Calculated properties

When MnCd<sub>2</sub>Te<sub>3</sub> (Cm, no. 8) ([010] axis strained uniaxially by +2%) is calculated with DFT-PBEsol, the average volume per atom is 32.4 Å^3/atom.
We ran HSE06@PBE on a 2D sheet of HfSSe (both in-plane lattice constants changed by +1.6%) (remark: doubtful) and found that its E<sub>vac</sub> − E<sub>VBM</sub> is 6.37 eV.
When a sheet of Ge4Te3S (+2.4% biaxial strain in its plane) is calculated with MS2, the CBM depth below vacuum is 3.60 eV.
We ran PET-OMat-S (machine-learned potential) on LiAlTe2 (I-42d) and found that its bulk elastic modulus is 28 GPa.
We ran DFT (LDA) on AlBiSc<sub>2</sub>O<sub>6</sub> (R3, no. 146) and found that its calculated lowest direct band-gap energy E<sub>dir</sub> is 2.488 eV.
We ran hybrid DFT (HSE06) on Pb2TiSnO6 (P4/mmm) and found that its calculated lowest direct band-gap energy E<sub>dir</sub> is 3.086 eV.
Experiment gives unstrained CuBr (cubic, F-43m) a refractive index of 2.12. Experiment gives unstrained CuBr (zincblende, F-43m) an electronic permittivity of 4.5. When CuBr-IV (+2.25% equibiaxial strain in (001)) is calculated with PBE+D3(BJ) (remark: doubtful: the cell may not be fully relaxed), the min. optical phonon freq. at Γ (imag. as negative) is 45.49 cm-1, the orientationally averaged electronic relative permittivity ε<sub>r</sub>,∞ is 5.576 and the directionally averaged long-wavelength refractive index is 2.361.
We ran PET-OMat-S (machine-learned potential) on a 2D sheet of GaTe (both in-plane lattice constants changed by +0.5%) and found that its strain energy per atom is 0.322 meV atom⁻¹ and its mean in-plane 2D stress (positive = tensile) is 0.246 N/m.
We ran DFT-PBEsol on Ni<sub>3</sub>CoGe<sub>4</sub> (Pm, no. 6) and found that its cell parameter a is 5.311 angstrom, its b-axis lattice constant is 3.381 angstrom, its c-axis lattice parameter is 5.801 angstrom, its calculated density is 8.377 g cm⁻³, its mean nearest-neighbor separation is 2.318 angstrom and its angle β between the conventional lattice vectors a and c is 90.07 degrees.
When SiO2 (α-quartz, P3121) at ambient pressure is measured, a = 4.914, c = 5.406 Å (300 K). When SiO2 (β-quartz (low-temperature form, trigonal), P3121) at ambient pressure is measured, the density is 2.65 g/cm³ (293 K). When alpha-quartz SiO<sub>2</sub> (P3<sub>2</sub>21, no. 154) (external pressure of 8 GPa) is calculated with DFT-PBEsol, the cell parameter a is 4.644 angstrom, the c-axis lattice parameter is 5.236 angstrom, the calculated density is 3.061 g cm⁻³, the mean nearest-neighbor separation is 1.608 angstrom, the smallest first-neighbour distance of silicon is 1.608 angstrom and the longest center-to-vertex distance in the Si coordination polyhedron is 1.617 angstrom.
When ZrPbO<sub>3</sub> (Amm2, no. 38) ([010] axis strained uniaxially by +0.75%) is calculated with DFT-PBEsol, the longest center-to-vertex distance in the Pb coordination polyhedron is 2.644 angstrom and the average transverse strain is -0.252 %.
We ran MACE-MPA-0 (machine-learned potential) on SbTaSe<sub>4</sub> (Cmmm, no. 65) and found that its ΔH<sub>f</sub> is -0.33 eV per atom.
When ordered InP<sub>0.5</sub>Sb<sub>0.5</sub> (P3m1, no. 156) is calculated with PBEsol+D3(BJ) (remark: doubtful: it includes the strain energy of another functional's geometry), the ΔH<sub>f</sub> is -0.02 eV per atom.
When AlCuCs<sub>2</sub>I<sub>6</sub> (Fm-3m, no. 225) is calculated with r2SCAN+SOC (remark: doubtful: it includes the strain energy of another functional's geometry), the ΔH<sub>f</sub> is -1.11 eV per atom.
When ordered PtS<sub>0.5</sub>Se<sub>1.5</sub> (P3m1, no. 156) (uniaxial ε_[11-20] = +2.4%, ε<sub>⊥</sub> = 0) is calculated with PBE+D3(BJ), the strain energy per atom is 6.571 meV atom⁻¹ and the uniaxial normal stress (compression negative) is 4.503 GPa.
We ran DFT (r2SCAN) on Fe<sub>6</sub>TaSi<sub>6</sub> (P6/mmm, no. 191) (remark: not the ground state; doubtful: it includes the strain energy of another functional's geometry) and found that its ΔH<sub>f</sub> is -0.28 eV per atom.
When PbGeP<sub>2</sub> (P3m1, no. 156) is calculated with RPBE+D3, the average volume per atom is 28.2 Å^3/atom.
We ran DFT (r2SCAN) on Al<sub>3</sub>BN<sub>4</sub> (P-43m, no. 215) (+2.4% equibiaxial strain in (001)) and found that its average volume per atom is 9.5 Å^3/atom.
We ran PET-OMat-S (machine-learned potential) on Fe<sub>4</sub>TaHf (P6<sub>3</sub>mc, no. 186) (remark: without LO-TO splitting) and found that its highest Γ-point phonon frequency is 332 cm-1.
We ran PBE0 on Al<sub>2</sub>InSc<sub>3</sub>N<sub>6</sub> (P4mm, no. 99) (-0.8% equibiaxial strain in (001)) and found that its calculated lowest direct band-gap energy E<sub>dir</sub> is 2.247 eV.
When CoRu (R-3m) is calculated with DFT-PBEsol, the average volume per atom is 11.9 Å^3/atom.
When Zr<sub>3</sub>Hf<sub>3</sub>Ge<sub>2</sub>O<sub>16</sub> (C2, no. 5) is calculated with MACE-MPA-0+D3(BJ) (machine-learned potential), the min. optical phonon freq. at Γ (imag. as negative) is 83.26 cm-1.
We ran revPBE on Bi<sub>2</sub>Ag (R-3m, no. 166) (remark: doubtful) and found that its mean Fermi velocity ⟨v<sub>F</sub>⟩ is 10.66 10⁵ m/s.
We ran DFT-PBEsol on L21 Ni<sub>2</sub>MnSi and found that its average volume per atom is 11.1 Å^3/atom.